Computed values

With r²SCAN+SOC, we obtain for p-type carriers in PbS₃ (space group P2₁/m) (remark: The undoped crystal's own electrons and holes change the coefficient by 10 μV/K or more up to 10¹⁸ per cm³ at 600 K and up to 10¹⁹ at 900 K, and the second set's often at heavier doping and lower temperature too. Those values hang on the gap, and on giving electrons and holes the same relaxation time. r2SCAN usually makes a gap too narrow. HSE06 gives these bands a gap of 0.60 eV) a maximum S²σ/τ at 300 K for abs(S) ≥ 100 μV/K of 3.6 ×10¹⁰ W/(m K² s), a maximum S²σ/τ at 600 K for abs(S) ≥ 100 μV/K of 9.2 ×10¹⁰ W/(m K² s) and a maximum S²σ/τ at 900 K for abs(S) ≥ 100 μV/K of 21 ×10¹⁰ W/(m K² s).